DFT results

Task: estimate the DFT (PBEsol) result for the (010) surface plane of La6CuSe5 (C2/m) (slab thickness = 19.1 Å).
Answer: DOS within ~0.2 eV of EF 0.707 states/eV per atom

Task: estimate the HSE06 hybrid DFT result for the (11-20) surface plane of MgSc4PdCu2 (R-3m) (slab thickness = 9.3 Å).
Answer: DOS within ~0.2 eV of EF 0.676 states/eV per atom

Q: What does vdW-DF3-opt2 give for the (001) surface plane of Sc2Ge (P4/nmm) (slab thickness = 7.4 Å)?
A: The DOS within ~0.2 eV of EF is 0.487 states/eV per atom.

Task: estimate the r2SCAN+SOC result for the (11-20) surface plane of Zr3N2 (R3m) (slab thickness = 4.8 Å).
Answer: DOS within ~0.2 eV of EF 0.778 states/eV per atom

Q: What does r2SCAN+rVV10 give for the (100) surface plane of YNi4Sb2 (P4_2/mnm) (slab thickness = 7.4 Å)?
A: The DOS within ~0.2 eV of EF is 1.201 states/eV per atom.

Q: What does r2SCAN meta-GGA give for the (10-10) surface of Ti3Co2Al3 (P-62m) (11.6 Å film)?
A: The DOS within ~0.2 eV of EF is 0.745 states/eV per atom.

Q: What does HSE06 hybrid DFT give for the (10-10) surface plane of La3RuIn (P6_3/mmc) (slab thickness = 19.5 Å)?
A: The DOS within ~0.2 eV of EF is 0.495 states/eV per atom.

Q: What does r2SCAN meta-GGA give for a (110) film of HfO2 (about 11 Å thick, with Se for the outermost O) (remark: doubtful)?
A: The DOS within ~0.2 eV of EF is 0.263 states/eV per atom.